DFT results

CH3C(C)CHC(C)CH2 adsorbed on Ru(0001) precovered with 3.9 O per nm², 1.02 nm² cell; r²SCAN+rVV10//rev-vdW-DF2 (remark: the same calculation in rev-vdW-DF2 missed its lab check on clean surfaces); formation energy w.r.t. CH4(g) + H2(g): 6.99 eV; adsorption energy relative to that on the clean surface (positive = destabilized): 1.04 eV
interstitial O in amorphous InGaZnO4 of low density (5.53 g/cm³), at a site where it rests at charge 0 as a peroxide ion, with O bonded to Ga at 1.87 Å, Zn at 1.95 Å, and O bonded to Zn at 1.96 Å, Zn at 2.19 Å, Fermi level at the conduction band minimum, against ½O2; HSE06 hybrid DFT (remark: a learned potential made the glass; not checked against measurements, and a related check on crystals missed; one site in one model; includes a lasting rearrangement of the glass); E_f (q = 0): 1.13 eV
CH3CH2O adsorbed on Mo(110) precovered with 10.7 F per nm², 1.12 nm² cell; RPBE//rev-vdW-DF2 (remark: the same calculation in rev-vdW-DF2 missed its lab check on clean surfaces; the layer has a lower arrangement that the search missed); formation energy referenced to gas-phase CH4, H2O and H2: 1.15 eV; adsorption energy relative to that on the clean surface (positive = destabilized): 0.18 eV
adsorbed BOC(CF3)(CHC(CF3)(O)) on Ir(211); rev-vdW-DF2 (remark: this method missed its lab check); formation energy w.r.t. BH3(g), H2O(g), CH4(g), HF(g) and H2(g): 5.11 eV
N_O in amorphous In-Ga-Zn-O (In:Ga:Zn = 2:3:1), O site, original bond lengths Ga–O 1.86 Å, Zn–O 2.05 Å, In–O 2.10 and 2.30 Å, EF at the CBM, referenced to ½N2 and ½O2; HSE06 hybrid DFT (remark: a learned potential made the glass; not checked against measurements, and a related check on crystals missed; one site in one model); E_f (q = +1): 5.29 eV; E_f (q = -1): 3.71 eV
Ru(PF3)2* on Al-terminated RuAl(100); RPBE//rev-vdW-DF2 (remark: the same calculation in rev-vdW-DF2 missed its lab check); E_f (vs. Ru(s), HF(g), PH3(g), H2(g)): -4.09 eV
AlHI on Al-terminated γ-TiAl(110); optB88-vdW//rev-vdW-DF2 (remark: the same calculation in rev-vdW-DF2 missed its lab check; some starts fell apart, so it may be short-lived); formation energy from bulk Al and gaseous HI: -2.15 eV
CH2 adsorbed on Al/Sc-terminated Al3Sc(111); RPBE//rev-vdW-DF2 (remark: the same calculation in rev-vdW-DF2 missed its lab check); formation energy w.r.t. CH4(g) + H2(g): 0.85 eV
SiH3 on acac-precovered Rh(111) (1.9 acac/nm²), 1.57 nm² cell, acac: acetylacetonate; r²SCAN+rVV10//rev-vdW-DF2 (remark: the same calculation in rev-vdW-DF2 missed its lab check on clean surfaces; an adsorbed state may be short-lived; the slab's lower magnetic state isn't used); formation energy w.r.t. SiH4(g) + H2(g): -2.31 eV
Ti(CH3CH(CH3)OH)(CH3CH(CH3)O)N adsorbed on N/Ti-terminated TiN(100); RPBE//rev-vdW-DF2 (remark: the same calculation in rev-vdW-DF2 missed its lab check); formation energy with Ti(s), CH4(g), H2O(g), NH3(g) and H2(g) as reference species: 4.21 eV
TaHI4* on Al-terminated Al3Ta(110); optB88-vdW//rev-vdW-DF2 (remark: the same calculation in rev-vdW-DF2 missed its lab check); energy of formation from Ta(s), HI(g) and H2(g): -5.98 eV
CH3CH(CH3)NCHCHNC(CH)CH3 adsorbed on Al/Ni-terminated NiAl(110); r²SCAN+rVV10//rev-vdW-DF2 (remark: the same calculation in rev-vdW-DF2 missed its lab check); formation energy referenced to gas-phase CH4, NH3 and H2: 8.25 eV
SiH2Cl adsorbed on Co/Si-terminated CoSi2(110); optB88-vdW//rev-vdW-DF2 (remark: the same calculation in rev-vdW-DF2 missed its lab check); formation energy referenced to gas-phase SiH4, HCl and H2: -1.81 eV
an O vacancy near the interface of amorphous HfO2 on amorphous In3GaZn2O8, 2.1 Å into the amorphous HfO2 from interface 2, at a site bonded to 4 Hf, Fermi level at the VBM of amorphous In3GaZn2O8, against O2 molecules; r2SCAN meta-GGA (remark: one site in one model; a lower structure may be missing; not checked against measurements); E_f (q = +2): 0.11 eV
SiH2 adsorbed on Si-terminated hexagonal MoSi2(10-11); r²SCAN+rVV10//rev-vdW-DF2 (remark: the same calculation in rev-vdW-DF2 missed its lab check; some starts fell apart, so it may be short-lived); formation energy w.r.t. SiH4(g) + H2(g): -0.85 eV
interstitial F in amorphous In-Ga oxide (In:Ga = 1:1), mean over sites, Fermi level at the conduction band minimum, against ½F2; HSE06 (relaxed in HSE06) (remark: a learned potential made the glass; not checked against measurements); E_f (q = -1): -3.02 eV
Mo(CO)4 adsorbed on Si-terminated Mo3Si(110); optB88-vdW//rev-vdW-DF2 (remark: the same calculation in rev-vdW-DF2 missed its lab check; some starts fell apart, so it may be short-lived); E_f (vs. Mo(s), CH4(g), H2O(g), H2(g)): 5.34 eV
Ti(CH3) adsorbed on the Si-terminated TiSi(210) surface (b < c < a); RPBE//rev-vdW-DF2 (remark: the same calculation in rev-vdW-DF2 missed its lab check); energy of formation from Ti(s), CH4(g) and H2(g): 1.19 eV
an interstitial O2 molecule in amorphous In-Ga-Zn oxide (In:Ga:Zn = 10:1:1), at a site beside a void where it rests at charge 0 as a triplet O2 molecule, with O bonded to Zn at 2.49 Å, and O bonded to no metal, Fermi level at the conduction band minimum, against O2 gas; HISS (remark: a learned potential made the glass; not checked against measurements, and a related check on crystals missed; without dispersion; one site in one model; includes a lasting rearrangement of the glass); E_f (q = -1): 0.27 eV; E_f (q = -2): -1.14 eV
an O vacancy near the interface of HfO2/SiO2 on Si(110), 1.0 Å into the amorphous SiO2 from interface 2, the first interface of SiO2 with HfO2, at a site bonded to 2 Hf + 1 Si, Fermi level at the VBM of Si, against O2 molecules; r2SCAN meta-GGA (remark: one site in one model; includes a wider rearrangement of the stack; not checked against measurements); E_f (q = +2): 6.12 eV
WF2 adsorbate on W(110); optB88-vdW//rev-vdW-DF2 (remark: the same calculation in rev-vdW-DF2 missed its lab check); energy of formation from W(s), HF(g) and H2(g): -2.16 eV
interstitial C near the interface of SiO2 on the polar faces of 4H-SiC, 2.2 Å into the amorphous SiO2 from interface 2, the C face, (000-1), of 4H-SiC against SiO2, bonded to 2 O + 1 Si at charge +2, bonded to 1 O + 2 Si at charge -2, Fermi level at the VBM of 4H-SiC, against graphite; HISS (remark: one site in one model; includes a wider rearrangement of the stack; not checked against measurements); E_f (q = +1): 3.77 eV; E_f (q = 0): 4.68 eV
interstitial O in amorphous In-Ga-Zn-O with an In:Ga:Zn atomic ratio of 3:2:1, at a site where it rests at charge 0 as a peroxide ion, with O bonded to Ga at 1.94 Å, Ga at 2.00 Å, and O bonded to Zn at 1.97 Å, Zn at 2.35 Å, Fermi level at the conduction band minimum, against ½O2; r2SCAN meta-GGA (remark: a learned potential made the glass; not checked against measurements, and a related check on crystals missed; one site in one model); E_f (q = 0): 1.04 eV; E_f (q = -2): -0.43 eV
interstitial hydrogen near the interface between amorphous HfO2 and the underlying amorphous In2O3, host a-HfO2, depth from interface 2: 0.5 Å, bonded neighbors: 1 O at q = +1, 2 In at q = -1, Fermi level: VBM of a-In2O3, reservoir: H2 molecules; r2SCAN meta-GGA (remark: one site in one model; not checked against measurements); E_f (q = 0): 2.47 eV